Compound; Symmetry; Case; Functional; Photon energy at which absorption reaches 1 per μm with spin-orbit coupling [eV]
lithium strontium tin sulfide (Li2SrSnS4); I-42m; gap: HSE06, wavelength: 589, thickness: 500; PBE with spin-orbit coupling, by independent particles and with the shift to HSE06's gap, where absorption reaches 1 per μm; 4.03